Calculated properties

1. orthorhombic Ge5Si9C2 (Pmm2, orthorhombic): DFT (r2SCAN) near-Fermi-level density of states (DOS, window half-width ≈ 0.4 eV) 0.032 states/eV per atom
2. rhombohedral La8SbP3Te4 (R-3m, rhombohedral), neutral V_Te center (site 1 of 2), 32-site supercell: DFT (r2SCAN) near-Fermi-level density of states (DOS, window half-width ≈ 0.4 eV) 0.480 states/eV per atom
3. tetragonal NbW3 (P42/mmc, tetragonal): BEEF-vdW near-Fermi-level density of states (DOS, window half-width ≈ 0.4 eV) 0.670 states/eV per atom
4. tetragonal NbRhPtZn (I-4m2, tetragonal), neutral H_i center, 32-site supercell: r2SCAN+SOC near-Fermi-level density of states (DOS, window half-width ≈ 0.4 eV) 0.474 states/eV per atom
5. orthorhombic TaVGe (Pnma, orthorhombic): DFT-PBEsol near-Fermi-level density of states (DOS, window half-width ≈ 0.4 eV) 0.472 states/eV per atom
6. tetragonal Zr5Ti4Ir4 (I4/m, tetragonal): DFT (r2SCAN) near-Fermi-level density of states (DOS, window half-width ≈ 0.4 eV) 0.881 states/eV per atom
7. cubic V6MnIn (Pm-3, cubic): r2SCAN+rVV10 near-Fermi-level density of states (DOS, window half-width ≈ 0.4 eV) 0.924 states/eV per atom
8. W2Ti3V3Si8 (Pmm2), Mn substituting for W (next to 6 Si, 2 Ti and 4 W), 1 in 4: DFT-PBEsol near-Fermi-level density of states (DOS, window half-width ≈ 0.4 eV) 0.632 states/eV per atom
9. L12 MnPt3, Ge_Pt center, on 1 of 24 sublattice sites: DFT-PBEsol near-Fermi-level density of states (DOS, window half-width ≈ 0.4 eV) 0.727 states/eV per atom, degree of spin polarisation around EF 41.57 %, net spin magnetisation per cell 34.04 μ_B, highest spin magnetic moment among all atomic sites 3.809 μ_B
10. Ti2NbMoFe2 (C2/m): DFT-PBEsol near-Fermi-level density of states (DOS, window half-width ≈ 0.4 eV) 1.053 states/eV per atom
11. MgTi3N (R-3m): r2SCAN+SOC near-Fermi-level density of states (DOS, window half-width ≈ 0.4 eV) 0.707 states/eV per atom
12. trigonal SnSb11 (P3m1, trigonal), neutral V_Sn center, 48-site supercell: MS-PBEl near-Fermi-level density of states (DOS, window half-width ≈ 0.4 eV) 0.341 states/eV per atom
13. damiaoite (PtIn2): r2SCAN+D3(BJ)-ATM near-Fermi-level density of states (DOS, window half-width ≈ 0.4 eV) 0.364 states/eV per atom
14. orthorhombic Pt4Pd3 (Immm, orthorhombic), neutral V_Pd center (next to 2 Pd and 10 Pt), 35-site supercell: SOGGA near-Fermi-level density of states (DOS, window half-width ≈ 0.4 eV) 1.598 states/eV per atom
15. orthorhombic Zr4GaC2 (Cmcm, orthorhombic), Ta_Zr center (4-fold site), on 1 of 24 sublattice sites: DFT (r2SCAN) near-Fermi-level density of states (DOS, window half-width ≈ 0.4 eV) 0.462 states/eV per atom
16. RuIr3 (P4/mmm), neutral Ru vacancy, 32-atom cell: DFT-PBEsol near-Fermi-level density of states (DOS, window half-width ≈ 0.4 eV) 0.954 states/eV per atom
17. cubic MgZrPtPd (F-43m, cubic): HISS near-Fermi-level density of states (DOS, window half-width ≈ 0.4 eV) 0.465 states/eV per atom
18. Sr5Ga9 (R-3m), K substituting for Sr (16-fold site), 1 in 10: SOGGA near-Fermi-level density of states (DOS, window half-width ≈ 0.4 eV) 0.421 states/eV per atom
19. monoclinic FeNi3P2 (C2/c, monoclinic): DFT-PBEsol (remark: doubtful: it relaxed to a cell whose proportions differ from the given one's by over 8%) near-Fermi-level density of states (DOS, window half-width ≈ 0.4 eV) 0.480 states/eV per atom, Hill-averaged shear modulus GH 60.76 GPa, polycrystalline Young's modulus (Hill) 166.6 GPa, ν_VRH 0.371, longitudinal acoustic velocity (polycrystalline average) 6.324 km/s, polycrystalline transverse sound velocity 2.864 km/s
20. triclinic ZrCu2Zn10 (P-1, triclinic), Cd_Zn center (10-fold site), on 1 of 20 sublattice sites: r2SCAN+SOC near-Fermi-level density of states (DOS, window half-width ≈ 0.4 eV) 0.276 states/eV per atom
21. monoclinic W2Ru3Ir3 (Pm, monoclinic), neutral W_Ir center (site 1 of 3), 32-site supercell: r2SCAN+D3(BJ)-ATM near-Fermi-level density of states (DOS, window half-width ≈ 0.4 eV) 0.583 states/eV per atom
22. cubic HfZrZn4 (F-43m, cubic), Ga_Zn center, on 1 of 16 sublattice sites: DFT-PBEsol near-Fermi-level density of states (DOS, window half-width ≈ 0.4 eV) 0.915 states/eV per atom
23. cubic PuGe3 (Pm-3m, cubic), Si_Ge center, 4.17% Si substitution: PBEsol+SOC (remark: not the ground state) near-Fermi-level density of states (DOS, window half-width ≈ 0.4 eV) 1.232 states/eV per atom, net spin magnetisation per cell 31.84 μ_B, highest spin magnetic moment among all atomic sites 4.051 μ_B, magnitude of the largest atomic orbital magnetic moment 1.929 μ_B
24. tetragonal HfZrGe2As2 (P4mm, tetragonal), neutral V_As center (5-fold site), 24-site supercell: DFT (r2SCAN) near-Fermi-level density of states (DOS, window half-width ≈ 0.4 eV) 0.359 states/eV per atom
25. monoclinic W3O8 (P2/c, monoclinic), Ta_W center (site 1 of 2), 8.33% Ta substitution: DFT (r2SCAN) (remark: doubtful: the average over energy may be far from the value at the Fermi level itself, and can even change the other way) near-Fermi-level density of states (DOS, window half-width ≈ 0.4 eV) 0.373 states/eV per atom
26. orthorhombic Zr4C2N (Cmmm, orthorhombic): vdW-DF-C09 near-Fermi-level density of states (DOS, window half-width ≈ 0.4 eV) 0.337 states/eV per atom
27. tetragonal KBa3Nb4O12 (P4/mmm, tetragonal), Cl_O center (site 3 of 3), on 1 of 24 sublattice sites: DFT-PBEsol near-Fermi-level density of states (DOS, window half-width ≈ 0.4 eV) 0.244 states/eV per atom
28. tetragonal Mo4Ge3Si5 (P4mm, tetragonal): OFR2 near-Fermi-level density of states (DOS, window half-width ≈ 0.4 eV) 0.155 states/eV per atom
29. orthorhombic Ir3B2 (Fdd2, orthorhombic), neutral V_Ir center (site 1 of 2), 30-site supercell: rev-vdW-DF2 near-Fermi-level density of states (DOS, window half-width ≈ 0.4 eV) 0.542 states/eV per atom
30. La2PtNi4Sb3 (C222), Sn substituting for Sb (5-fold site), 1 in 9: r2SCAN+rVV10 near-Fermi-level density of states (DOS, window half-width ≈ 0.4 eV) 0.686 states/eV per atom
31. hexagonal LaIr3Pt2 (P6/mmm, hexagonal), Ba_La center, on 1 of 6 sublattice sites: vdW-DF-C09 near-Fermi-level density of states (DOS, window half-width ≈ 0.4 eV) 0.894 states/eV per atom
32. Hf3Te2 (I4/mmm), Al substituting for Hf (10-fold site), 16.7% Al: rVV10 near-Fermi-level density of states (DOS, window half-width ≈ 0.4 eV) 0.627 states/eV per atom